{"compound": "trigonal Re2Cr", "space_group": "P-3m1", "system": "-1.2% (10-10) biaxial strain", "method": "GGA-PBEsol", "average volume per atom [Å³/atom]": 13.5}
{"compound": "monoclinic Cd3HgZn2S6", "space_group": "Cm", "method": "PET-OMat-S (machine-learned potential)", "lowest Γ-point phonon frequency excluding acoustic modes (imaginary reported as negative) [cm^-1]": 28.19}